Simulation summary

bare β-Ga₂O₃ (010) surface, surface Ga atom (bonded to 5 O; 1.7 Å below the adsorbate-free surface's top heavy atom) beside reacted AlCl3 (split into AlCl2 (on Ga and O) and Cl (on Ga)), adsorbate coverage of 0.73 per nm² by HSE06 ΔSCF on r²SCAN+rVV10 geometries (remark: its lab check passed, but had no case like this; the surface is metastable, as it has a lower form; other products may be lower) → core-level Ga 2p3/2 binding-energy shift (relative to the substrate's own line) 0.60 eV